We ran r²SCAN on monoclinic Ti2TaAl3 (P2/m) and found that its cell volume per atom is 16.2 Å³ per atom. When orthorhombic Au4AgSn3 (Pmm2) (-1% [001] uniaxial strain) is calculated with r²SCAN, the density of states N(E) averaged over approximately EF ± 0.2 eV is 0.365 states/eV per atom, the strain energy per atom is 0.120 meV atom⁻¹ and the uniaxial stress (tension positive) is -0.202 GPa. When BaRuIrGe2 (F222) is calculated with HSE, the calculated energy band gap is 0.00 eV. When Ag2AlBSe4 (I-4) is calculated with mTASK, the calculated energy band gap is 2.76 eV.